1. O vacancy with 2 H added, near the interface between amorphous SiO2 and the amorphous InGaZnO4 beneath it (model 2), distance from interface 1 into the amorphous SiO2: 0.4 Å: HSE06 (remark: one site in one model; includes a wider rearrangement of the stack; the passivant doesn't stay bonded at the defect; an unsure charge correction; its depth differs with its charge; not checked against measurements) passivation reaction energy (negative if exothermic) exchanging atoms with H2 molecules (Fermi level at mid-gap of amorphous InGaZnO4) -3.49 eV
2. complex of added hydrogen and a trivalent carbon center (back-bonded to three Si) near the interface in structural model 3 of SiO2-covered polar-face 4H-SiC, 0.9 Å inside 4H-SiC from interface 2, SiO2/4H-SiC on the (000-1) C face: r2SCAN (remark: one site in one model; a lower structure may be missing; the same calculation in HSE06 missed its lab check) passivation reaction energy (negative if exothermic) exchanging atoms with H2 molecules (Fermi level at mid-gap of 4H-SiC) -1.99 eV